Calculated properties

Within r2SCAN with HSE06 band edges, an In_Al center in ordered Ga0.125Al0.875N (Cm) (ordered alloy, Wyckoff position 2a, coordinated by 4 N at an average distance of 1.90 Å) is found to have an only stable charge state q of 0.00 e.